| formula | system | functional | remark | segregation energy at the most stable site, relative to a substitutional site in bulk RhAl (negative = favorable segregation) [eV] |
|---|---|---|---|---|
| Cu→Al substitution (Cu in place of Al) at the Σ3 (112)[1-10] symmetric tilt GB in CsCl-structure RhAl | 1 solute atom per 0.87 nm² | DFT (PBEsol) | not checked against measurements | -0.09 |
| chlorine substituted for aluminum at the coincidence interface of RhAl(110) and oxygen-terminated alpha-quartz SiO<sub>2</sub>(0001) | one impurity atom per 1.25 nm², near-coincidence match of 10:6 surface cells, in-plane rotation 0°, misfit accommodated by straining SiO<sub>2</sub> 0.9% and -1.1% | DFT (PBEsol) | not checked against measurements; an idealized interface, with no sites tried inside the SiO2; the partner has distorted; a lower structure may exist; a lower, rearranged form isn't counted; the solute relaxes over 1 Å off that site | -2.27 |